Computed values

r2SCAN meta-GGA predicts that trigonal GaAl5N6 (#156) has an a of 3.105 Å, a cell parameter along the c axis of 15.21 Å, a crystallographic density Dx of 3.773 g/cm^3 and a ⟨dNN⟩ of 1.894 Å.

HSE06 hybrid DFT predicts that tetragonal Sr2MnSnO6 (#87) (-1.2% biaxial strain in the (001) plane) has an a of 5.442 Å, a cell parameter along the c axis of 7.972 Å, a crystallographic density Dx of 6.258 g/cm^3, a ⟨dNN⟩ of 2.038 Å, a shortest O–neighbor distance in the first coordination shell of 1.879 Å and a longest O–X distance (X = first-shell neighbor) of 2.067 Å.

r2SCAN meta-GGA predicts that tetragonal B3N2P (#119) (at 9 GPa) has an a of 2.755 Å, a cell parameter along the c axis of 11.75 Å, a crystallographic density Dx of 3.403 g/cm^3, a ⟨dNN⟩ of 1.658 Å, a shortest P–neighbor distance in the first coordination shell of 1.847 Å and a longest P–X distance (X = first-shell neighbor) of 1.847 Å.

HSE06 hybrid DFT gives cubic Ba2HfZrO6 (#225) an a of 8.350 Å, a crystallographic density Dx of 7.306 g/cm^3, a ⟨dNN⟩ of 2.254 Å, a shortest Zr–neighbor distance in the first coordination shell of 2.097 Å and a longest Zr–X distance (X = first-shell neighbor) of 2.097 Å.

r2SCAN meta-GGA predicts that tetragonal In4SbPBi2 (#82) (+3% biaxial strain in the (001) plane) has an a of 6.693 Å, a cell parameter along the c axis of 12.47 Å, a crystallographic density Dx of 6.125 g/cm^3, a ⟨dNN⟩ of 2.728 Å, a shortest Sb–neighbor distance in the first coordination shell of 2.854 Å and a longest Sb–X distance (X = first-shell neighbor) of 2.854 Å.

DFT (PBEsol) gives SrO2 (C2/c) (at 7.5 GPa) an a of 7.288 Å, a b lattice parameter of 3.452 Å, a cell parameter along the c axis of 7.302 Å, a crystallographic density Dx of 5.188 g/cm^3, a ⟨dNN⟩ of 1.810 Å and a shortest O–neighbor distance in the first coordination shell of 1.476 Å. Experimentally, SrO2 (tetragonal, I4/mmm) at ambient pressure has a density of 4.71 g/cm³ (X-ray density).

r2SCAN meta-GGA gives CsKO2 (C2/c) an a of 7.218 Å, a b lattice parameter of 7.383 Å, a cell parameter along the c axis of 6.942 Å, a crystallographic density Dx of 3.716 g/cm^3, a ⟨dNN⟩ of 2.117 Å and an angle β between the conventional lattice vectors a and c of 99.77 deg.

r2SCAN meta-GGA predicts that trigonal LN (-1.2% uniaxial strain along [0001]) has an a of 5.154 Å, a cell parameter along the c axis of 13.72 Å, a crystallographic density Dx of 4.668 g/cm^3, a ⟨dNN⟩ of 1.914 Å, a shortest O–neighbor distance in the first coordination shell of 1.880 Å and a longest O–X distance (X = first-shell neighbor) of 2.237 Å. In experiments on unstrained LiNbO3 (ilmenite, R3c), the density is 4.628 g/cm³ (single crystal). In experiments on unstrained LiNbO3 (trigonal, R3c), a = 5.15 Å (298 K).

r2SCAN meta-GGA gives hexagonal MnCuGa (#194) (+1.6% biaxial strain in the (11-20) plane) an a of 4.202 Å, a cell parameter along the c axis of 5.515 Å, a crystallographic density Dx of 7.508 g/cm^3, a ⟨dNN⟩ of 2.522 Å, a shortest Cu–neighbor distance in the first coordination shell of 2.404 Å and a longest Cu–X distance (X = first-shell neighbor) of 2.816 Å.

r2SCAN meta-GGA predicts that trigonal BaSr2ZrAl2O9 (#164) (+0.5% biaxial strain in the (0001) plane) has an a of 5.603 Å, a cell parameter along the c axis of 6.830 Å, a crystallographic density Dx of 5.381 g/cm^3, a ⟨dNN⟩ of 2.096 Å, a shortest Zr–neighbor distance in the first coordination shell of 2.078 Å and a longest Zr–X distance (X = first-shell neighbor) of 2.078 Å.

HSE06+D3 gives rhombohedral GaSF (#160) (at 6 GPa) an a of 3.563 Å, a cell parameter along the c axis of 13.95 Å, a crystallographic density Dx of 3.923 g/cm^3, a ⟨dNN⟩ of 1.921 Å, a shortest Ga–neighbor distance in the first coordination shell of 1.757 Å and a longest Ga–X distance (X = first-shell neighbor) of 1.757 Å.

r2SCAN meta-GGA gives cubic GeSi2N4 (#227) (at 7.5 GPa) an a of 7.824 Å, a crystallographic density Dx of 5.127 g/cm^3, a ⟨dNN⟩ of 1.855 Å, a shortest Si–neighbor distance in the first coordination shell of 1.871 Å, a longest Si–X distance (X = first-shell neighbor) of 1.871 Å and a (V − V0)/V0 of -2.416 %.